When the Sr-Zr pair (Sr$_\text{Hf}$–Zr$_\text{Hf}$) in hafnium oxide HfO$_2$ (space group Pca2$_1$) is calculated with DFT-HSE06 (remark: the host may rearrange around Sr_Hf–Zr_Hf(+2); the host may rearrange around Sr_Hf(+2)), the association energy (Sr$_\text{Hf}$ (q = +2) + Zr$_\text{Hf}$ (q = 0) ⇌ (Sr$_\text{Hf}$-Zr$_\text{Hf}$) (q = +2), energy released on pairing) is 0.02 eV.